Calculated properties

Task: estimate the PBEsol+DMFT result for CdCoMn2 [F-43m, No. 216] (remark: not the ground state).
Answer: largest paramagnetic-state d-shell local moment at long times 3.382 μB and largest instantaneous d-electron local moment 3.568 μB

Q: What does PBEsol give for Ga3N6Sc2Y [Cm, No. 8] (on the lattice of YSc2In3N6) (remark: doubtful: a control may not isolate what it is meant to, or may not be quite as described)?
A: The hole effective mass (harmonic mean over directions) is 0.638 m0.

Q: What does OFR2 give for BaIrMgSr [R3m, No. 160] (+2.4% biaxial strain in the (0001) plane, other dimensions held)?
A: The density of states N(E) averaged over approximately E_F ± 0.2 eV is 0.743 states/eV per atom.

Task: estimate the HSE06+D3 result for H8Si [I-4m2, No. 119].
Answer: cell length a 5.363 Å, length of lattice vector c 7.445 Å, theoretical density 0.561 g/cm³, average distance from each atom to its closest neighbor 1.155 Å, shortest bond length from Si to its first coordination sphere 1.482 Å and largest Si–ligand distance in the first coordination shell 1.482 Å

Task: estimate the r2SCAN result for LaRbSe2 [R-3m, No. 166] (on the lattice of RbLaS2).
Answer: hole effective mass (harmonic mean over directions) 0.616 m0, Hill shear modulus 25.30 GPa, polycrystalline Young's modulus (Hill) 65.85 GPa, C11 92.59 GPa and C12 34.07 GPa

Q: What does PET-OMat-S (machine-learned potential) give for FeIr3 [Cmcm, No. 63] (+2% biaxial strain in the (001) plane, other dimensions held)?
A: The strain energy is 18.60 meV per atom and the average in-plane stress (σ_xx + σ_yy)/2 (tensile > 0) is 10.45 GPa.

Q: What does HSE06 give for CoFe2Ni4 [Imm2, No. 44] (on the lattice of Fe2PtNi4)?
A: The calculated band gap is 0.0 eV.

Task: estimate the PET-OMat-S (machine-learned potential) result for ordered CaZn2Al0.5Ga1.5 [C222, No. 21].
Answer: K_0 54 GPa